Calculated properties

- clean W(110), reaction Mo(PhEt)2 → C16H19Mo* + H* (by C-H scission; Mo(PhEt)2 = bis(ethylbenzene)molybdenum) at a full inhibitor layer of trimethoxy(propyl)silane (bound by Si(nPr)(OMe)3 → SiC5H13O2* + CH2O* + ½ H2; 2.0 per nm²), less one molecule per cell,, 1.48 nm² supercell, gas pressure 10 Pa: transition-state theory on rev-vdW-DF2//r2SCAN+rVV10 (remark: not checked against measurements; from a constrained structure, not a true saddle; the reference layer relaxed to a lower form; with estimated vibrations) decadic logarithm of the reverse reaction rate constant, k in s⁻¹, at 250 °C 7.8, log10 of the reactive sticking probability at 250 °C 0.0